## In4AuAgCa6 (I4/mmm, No. 139)
LDA results
remark: doubtful: it includes the strain energy of another functional's geometry
E_form: -0.57 eV atom⁻¹

## SnAgBa (P4/nmm, No. 129)
HSE06 results
E_form: -0.47 eV atom⁻¹

## WScMgCaO6 (Cm, No. 8)
r2SCAN+D3(BJ) results
E_form: -2.97 eV atom⁻¹

## Co2Ag3 (R-3m)
r²SCAN results
E_form: 0.36 eV atom⁻¹